First-principles data

Q: What does HSE give for Ra2MgH2O2 [I4/mmm]?
A: The calculated band gap is 4.0 eV.

Q: What does r2SCAN+rVV10 give for La2PbSb2Te3 [Cmcm]?
A: The calculated band gap is 0.0 eV.

Task: estimate the GW (G0W0 from r2SCAN) result for Be3TeSe2 [Cmc21] (start: r²SCAN).
Answer: calculated band gap 4.2 eV

Task: estimate the r²SCAN result for Th2CuAu3 [P6/mmm].
Answer: calculated band gap 0.0 eV

Q: What does HSE give for Zn9Mg2GeF24 [C2/m]?
A: The calculated band gap is 4.8 eV.

Task: estimate the r²SCAN result for Ta2C [P63/mmc].
Answer: calculated band gap 0.0 eV
As measured, Ta2C (hexagonal) has a band gap of 0 eV (metallic, no gap).

Task: estimate the HSE result for Ba3PtZrSe2S4 [Cc].
Answer: calculated band gap 2.4 eV

Q: What does HSE give for CuRb2Cl3 [Pnma]?
A: The calculated band gap is 3.8 eV.

Q: What does r²SCAN give for Nb2S3 [P-6m2]?
A: The calculated band gap is 0.0 eV.

Q: What does HSE give for CaSrBa2Li2Si2N6 [C2/c]?
A: The calculated band gap is 2.7 eV.

Q: What does r2SCANh give for Be5CN2 [I-4m2]?
A: The calculated band gap is 3.1 eV.

Task: estimate the r²SCAN result for BaTiN2 [Pbca].
Answer: calculated band gap 2.3 eV

Task: estimate the HSE result for Y4O5Se [P-3m1].
Answer: calculated band gap 3.2 eV

Q: What does r²SCAN give for Zn23Zr6Si [Fm-3m]?
A: The calculated band gap is 0.0 eV.

Q: What does HSE06+D3 give for InPSe2S2 [P21]?
A: The calculated band gap is 2.8 eV.

Q: What does HSE give for MgHg3S4 [P-43m]?
A: The calculated band gap is 1.4 eV.

Q: What does r2SCAN+rVV10 give for KAl3Ge [P4/nmm]?
A: The calculated band gap is 0.0 eV.

Q: What does HSE give for Ce2ZrO6 [P21/m]?
A: The calculated band gap is 3.5 eV.

Task: estimate the DD-RSH-CAM result for MgCa3Li6P2N8 [P1].
Answer: calculated band gap 5.1 eV

Task: estimate the HSE result for In2Sr3Ba6As6Te3 [Aem2].
Answer: calculated band gap 1.4 eV

Q: What does HSE give for La4Nb6O19 [I222]?
A: The calculated band gap is 1.1 eV.

Q: What does r²SCAN give for RhAlCaO4 [Pnma]?
A: The calculated band gap is 1.8 eV.

Task: estimate the HSE result for GeS2 [P-4c2].
Answer: calculated band gap 2.3 eV
Measurements on GeS2 (phase not stated) find a band gap of 3.4 eV.

Task: estimate the HSE result for K15Sc7Ir8O30 [C2/m].
Answer: calculated band gap 3.4 eV

Task: estimate the r²SCAN result for Fe11YSi [Pmma].
Answer: calculated band gap 0.0 eV

Q: What does HSE give for SnPd3RhTe [Pmn21]?
A: The calculated band gap is 0.0 eV.

Task: estimate the HSE result for LiSrGaAl2N4 [P-1].
Answer: calculated band gap 4.2 eV

Task: estimate the HSE result for Nb4Cu4BiLiCs10Te20 [C2].
Answer: calculated band gap 0.8 eV

Task: estimate the HSE result for Ca8H16TeO15 [Cm].
Answer: calculated band gap 4.3 eV

Q: What does HSE give for GaLa4NaS8 [I-4]?
A: The calculated band gap is 1.7 eV.

Task: estimate the r2SCANh result for Be8Ge8BiP15 [P1].
Answer: calculated band gap 1.0 eV

Q: What does r2SCAN+rVV10 give for NiLa2Cl4 [P21/m]?
A: The calculated band gap is 0.3 eV.